Computed values

Task: estimate the DFT (PBEsol) result for Ba2CuWO6 (space group I4/mmm) (remark: doubtful: the moment doesn't fit the electron count, so bands are partly filled on this k-mesh).
Answer: density of states within about 0.4 eV of the Fermi energy 0.150 states/eV per atom, spin polarization near EF -23.22 % and maximum atom-resolved spin moment 0.589 Bohr magnetons

Task: estimate the HSE06 hybrid DFT result for I substituting for Te (site 2 of 2) in Nb2Te (space group C2/m) (1 in 12).
Answer: substitution energy E_sub 1.27 eV